Computed values

adsorbed layer of Si atoms on Ir(100), supercell area of 1.19 nm² / rev-vdW-DF2 (remark: at best metastable in rev-vdW-DF2) / work function (13.4 per nm²): 4.71 eV / mean Bader charge per adsorbate (13.4 per nm²): 0.66 e
subsurface interstitial S under the Si-terminated Mo3Si(110) surface, 1.5 S atoms/nm², most stable site up to 2.15 Å deep / rev-vdW-DF2 (remark: a host atom moved far off its site; metastable, as a structure with a displaced host atom lies lower) / vibrational frequency of S in the fixed host (lowest of three modes): 165 cm⁻¹ / vibrational frequency of S in the fixed host (middle of three modes): 287 cm⁻¹ / vibrational frequency of S in the fixed host (highest of three modes): 462 cm⁻¹
Mg-doped Σ7 (321)[-111] symmetric tilt grain boundary of fcc Rh, substitutional solute on the Rh site, 3.7 atoms nm⁻² / r2SCAN (remark: the solute changed the boundary's structure) / shortest Mg-Rh distance: 2.64 Å / Bader charge of the Mg solute: 1.62 e / expansion normal to the boundary, relative to the clean one: 0.10 Å
a regular Si-O bond near the interface of SiO2 on the polar faces of 4H-SiC (model 3), 0.2 Å into the amorphous SiO2 from interface 1, the Si face, (0001), of 4H-SiC against SiO2, total charge 0, reaction: Si-O + H2O → Si-OH + H-O / HISS (remark: one path at one site in one model; an end point may not be fully relaxed; not checked against measurements) / energy of the initial state relative to the neutral site alone and H2O in the gas: -0.07 eV / energy of the final state relative to the neutral site alone and H2O in the gas: -0.30 eV
aqueous cleavage of the Hf-N bond of Hf(NH2)3-NHHf(NH2)3 (a cluster model of a nitrogen-rich nitride of Hf) by H2O2 (keeping its O-O bond), 3 additional explicit water molecules, 1 M etchant, pathway in which the metal first binds the incoming group / ωB97M-V/C-PCM//B3LYP-D4 (remark: this method missed its lab check; in ωB97M-V/SMD it lies below a neighboring minimum, so is no barrier from that side; includes the metal's uptake of water; the metal may hold too few waters; forms with a further bridge, which can be much lower, were left out) / Gibbs energy of the first transition state relative to the separated reactants (Hf-O forms, 25 °C): -301.7 kJ/mol
shorted FeCAP made of (001)-oriented Pca21 Hf0.5Zr0.5O2 and (100)-oriented, oxygen-terminated IrO2 electrodes, 8 cation planes thick, ordered alloy, rutile IrO2 strained to fit the film, abrupt single-domain model, polarization counted from cubic fluorite, with 1/2 O removed for each outermost cation at its top interface, polarized away from the top interface / PBEsol with a finer k-mesh on r2SCAN+rVV10 geometries (remark: not checked against measurements; the reference film became distorted at an interface; includes any change in the interface's reconstruction) / energy change from the stoichiometric interface (relative to O2 at 0 K, uncorrected): 2.68 eV per O removed
galena (PbS) (Fm-3m), Au on Pb's site / DD-RSH-CAM + a hydrogenic model with r2SCAN's band mass (remark: spin-orbit coupling matters here, and is left out; less sure for a partly filled d or f shell; this method missed its lab check) / transition level above valence band (0/-1): 0.00 eV / transition level below conduction band (0/-1): 0.59 eV
H-covered AlN(0001) with a 2×2 N-adatom reconstruction, reaction CH3(g) + H* → CH4(g) (abstraction by a radical) at a surface N adatom, 1.00 nm² supercell / r2SCAN+rVV10 (remark: this method missed its lab check on barriers; a higher saddle may lie on the way; an electron probably moves on adsorption; the barrier may be largely the molecule's release from another site; the surface has already gained unpaired spins) / activation barrier (from the adsorbed state): 1.16 eV